Computed values

Within HSE06 hybrid DFT, Sr₂Mg₅Ga₃ [Amm2] is found to have a bulk modulus B_0 of 37 GPa.
Within DFT (PBEsol), La7GaO12 [P1] is found to have a mean nearest-neighbour (NN) distance of gallium for a coordination number of 6 of 2.161 Å.